{"formula": "α-cristobalite SiO₂(101) slab bearing 4.9 single silanols (≡Si-OH) per square nanometer of surface", "case": "band of the Si-O stretch of OH bonded to Si (mixed with the bend of OH bonded to Si; motion of the slab's own bonds; the lower in wavenumber of 2 such; 2 modes per cell) at the reacting site before the step O-MoOCl3* + NH3 → O-MoOCl2(NH2)* + HCl (earlier: MoOCl4 binds at O-H and loses Cl as HCl), A_cell = 1.6 nm²", "xc": "GGA-PBEsol", "remark": "such values missed their lab check in r2SCAN+rVV10; less sure, as it couples to atoms that were held", "intensity-weighted band centre (harmonic) [cm-1]": 863}